Computed values

compound & symmetry & case & functional & remark & volume [Å³ per atom] \\
\hline
WMoS2Se2 & Pm & +4.5% uniaxial strain along [100] & GFN1-xTB (tight binding) & - & 18.6 \\
Ni2In-type Cu₂In & - & - & PET-OMat-S (machine-learned potential) & - & 15.4 \\
WCrSiN & Pmm2 & - & revPBE & doubtful & 12.1 \\
MnRuCo2Pt2Ni2 & P4/mmm & -1.2% biaxial strain in the (001) plane & GGA-PBE & - & 12.8 \\
InGaAlSb3 & P3m1 & -2% uniaxial strain along [1-100] & GGA-PBEsol & - & 30.5 \\
Fe₇Ru & Im3̄m, cubic & - & r²SCAN & - & 12.2 \\
LuYAl₂O₆ & Pmma, orthorhombic & Pmma order with 67% unlike pairs & r²SCAN & - & 10.0 \\
Be₂Hf₂AlSb & P6̄m2, hexagonal & -0.8% biaxial strain in the (0001) plane & DFT-LDA & - & 15.5 \\